Simulation summary

PBEsol gives a substitutional K impurity at the Tl site in orthorhombic TlSn2Br5 in Fmmm, orthorhombic (1/4 substitution) an a of 11.54 Å, a b of 11.54 Å, a c lattice constant of 14.28 Å, an average bond length at the dopant site (10 nearest neighbors) of 3.490 Å and a change in cell volume per atom of 0.427 %.
PBEsol gives the (001) face of tetragonal gadolinium niobate (t_film = 11.0 Å) a surface energy σ of 0.87 J/m².
v2-sregTM predicts that a substitutional B impurity at the N site (next to 1 Mo and 5 W) in tetragonal ZrW2MoN2 in P4mm, tetragonal (25% B substitution) has a near-Fermi-level density of states (DOS, window half-width ≈ 0.4 eV) of 0.631 states/eV per atom.
PET-OMAD-S (machine-learned potential) gives hexagonal Hf2As in P-62m, hexagonal a mean atomic volume of 18.7 A^3/atom.
r2SCAN gives a substitutional Hf impurity at the Zr site in tetragonal Sc4ZrRh5 in P4/mmm, tetragonal (1/4 substitution) an a of 3.246 Å, a c lattice constant of 15.97 Å, an average bond length at the dopant site (8 nearest neighbors) of 2.774 Å and a change in cell volume per atom of -0.142 %.
PBEsol predicts that tetragonal WMnNi2 in I4/mmm, tetragonal has a mean atomic volume of 11.7 A^3/atom.
PET-OMat-S (machine-learned potential) predicts that neutral antisite Mo on the Pd sublattice (site 2 of 2) in tetragonal MoPd3 in I4/mmm, tetragonal (36-atom host supercell, Mo-rich regime) has a formation enthalpy of 0.34 eV.
PBEsol gives monoclinic BaIn3Bi2 in C2/m, monoclinic a frequency of the lowest Γ-point optical mode (negative values denote imaginary frequencies) of 24.33 1/cm.
r2SCAN predicts that hexagonal Co12NiPd3 in P-6m2, hexagonal (remark: doubtful: it includes the strain energy of another functional's geometry) has a formation energy referenced to the P-6m2 phases of Co3Ni and Co3Pd of 3.406 meV per atom.
HSE06 gives orthorhombic CsRbPdSe2 in Imm2, orthorhombic a computed Eg of 1.81 eV.
HISS predicts that tetragonal LaTa2Fe3 in P4/mmm, tetragonal has a near-Fermi-level density of states (DOS, window half-width ≈ 0.2 eV) of 0.428 states/eV per atom.
r2SCAN+D3(BJ) predicts that tetragonal NaLiSeO4 in I-4, tetragonal (remark: doubtful: it includes the strain energy of another functional's geometry) has a ΔEf of -1.55 eV/atom.